rutile TiO$_2$, clean (110) surface, ordered monolayer of the alcohol C8H18O (R-OH → RO* + H*, R = octyl, H* on a surface anion), areal density 2.61 nm⁻², 1-molecule supercell by r2SCAN+rVV10 on rev-vdW-DF2 geometries (remark: not checked against measurements; sensitive to the slab's thickness) → reaction energy per molecule relative to the uncoated surface and gas-phase molecules (negative = favorable) -1.82 eV
single Ir adatom at an Co-substituted B-type step of Ir(111), with every second edge atom replaced by Co by transition-state theory on PBEsol (remark: the same calculation in r2SCAN+rVV10 missed its lab check on barriers; the adatom is metastable, as it's lower once it enters or rearranges the surface; the added element's arrangement is assumed) → rate constant k(25 °C) per path for descent of the step by hopping 28 s⁻¹, rate constant k(100 °C) per path for descent of the step by hopping 4200 s⁻¹, rate constant k(250 °C) per path for descent of the step by hopping 1.3e+06 s⁻¹, rate constant k(400 °C) per path for descent of the step by hopping 3e+07 s⁻¹
Ti-alloyed polar Pca2₁ ZrO$_2$ with Ti on 12.5% of cation sites, 0% biaxially strained (111) film, disorder represented by a single Zr$_{28}$Ti$_4$O$_{64}$ SQS, concerted polarization flip via Pbcm as the oxygens pass between cations from one side of their plane to the other by HSE06 on r2SCAN+rVV10 geometries (remark: not checked against measurements) → switching barrier E$_b$ 137.7 meV per formula unit
amorphous mixed oxide of indium, gallium and zinc in the atomic proportions 1:1:2, Zn atom (bonded to 4 O at 1.91 to 2.06 Å) (the lower in coupling of 2 such), pristine structure from quench run 7 by HSE06 on r2SCAN geometries (remark: such values missed their lab check; a learned potential made the glass; the sign means little, as η is near 1) → ⁶⁷Zn NMR quadrupolar coupling parameter C_Q 20.1 MHz
Bi3SbTe6 [R-3m], interstitial P, an ordered alloy by r2SCAN+rVV10 → nearest-neighbour P–Te distance, charge state +3 2.53 Å, nearest-neighbour P–Te distance, charge state +1 2.42 Å, nearest-neighbour P–Te distance, charge state -1 2.43 Å
aqueous cleavage of the Si-N bond of Si(SiH3)2(NH2)-NHSiH3 (a cluster model of silicon-rich nitride) by F⁻, associative pathway, 3 additional explicit waters, etchant concentration 1 mol/L by PBE0-D3(BJ)/SMD//B3LYP-D4 (remark: this method missed its lab check; rough, as its top isn't a saddle; ωB97M-V's Si-N barriers are far below those from measured etch rates) → ΔG‡(25 °C, largest rise from reactants or any earlier minimum) 83.2 kJ mol⁻¹, log10(k$_{Eyring}$/s⁻¹) per bond at 25 °C with 1 mol/L etchant -1.8
the reaction CH3CHCH2* → CH2CHCH2* + H* on Si-terminated PtSi(011) (axes b < a < c) precovered with 15.8 Si per nm², 1.58 nm² cell by harmonic transition-state theory on RPBE//rev-vdW-DF2 (remark: the surface itself rearranges; the layer rearranges into a lower form than its reference; an adsorbed state may be short-lived; the barrier may be too high, as the path starts above the reactants' lowest state; the search may have missed a lower arrangement of the layer) → log10(k$_{rev}$/s⁻¹) at 300 °C, per site at unit coverages 2.3
intermediate of the gas-phase silylation Rh(hfac)(CO)2 + SiHCl3 → Rh(SiCl3)(CO)2 + Hhfac, singlet, whose only reacting bonds are the old Rh-O and the new Rh-Si; Hhfac: hexafluoroacetylacetone (enol), hfac: hexafluoroacetylacetonate by r2SCAN-D4//ωB97X-D3(BJ) (remark: not checked against measurements) → 298 K enthalpy referenced to the isolated reactants -12.2 kJ mol⁻¹
Mo [Im-3m], interstitial He at the ⟨100⟩ edge dislocation, Burgers vector ⟨100⟩, line along ⟨011⟩, glide plane (011), one defect per 8.9 Å of line by DFT-PBEsol → He nearest-neighbour distance in bulk 1.89 Å, q_Löwdin(He), bulk 0.23 e
gallium arsenide, O$_\text{As}$–Se$_\text{As}$ complex, charge +1, spin 1/2, about Cs symmetry, nucleus: O with 3 Ga at 2.01 to 2.02 Å, part of the defect, 2.98 Å from the atom with the most spin by r2SCAN on HSE06 geometries (remark: this charge is never the stable one; in a test radical the isotropic part was over 25% off the all-electron value) → ¹⁷O isotropic hyperfine coupling constant -101 MHz, ¹⁷O anisotropic hfi parameter (A∥ − a)/2 -7.95 MHz
S-adsorbed W(110) (θ = 4.7 S/nm², initially adsorbate-free surface), reaction 1/2 S2(g) → S(surface), 0.85 nm^2 surface supercell by rev-vdW-DF2//r2SCAN+rVV10 (remark: r2SCAN+rVV10 missed its lab check) → average reaction energy from zero to this coverage -3.82 eV, mean differential reaction energy over the coverage step from 3.5 per nm² to this coverage -3.50 eV
monoclinic HfO2 [P21/c], Ti on Hf's site next to Zr on Hf's site, charge -1, spin 1/2, about C1 symmetry, nucleus: Ti with 7 O at 2.03 to 2.32 Å, part of the defect and with the most spin by r2SCAN on HSE06 geometries (remark: transition-metal guests' couplings missed their lab check; much of the isotropic part may be the PAW potential's error; the orbital term is left out, and may be large; in a test radical the isotropic part was over 25% off the all-electron value) → A$_{iso}$(⁴⁷Ti) 23.5 MHz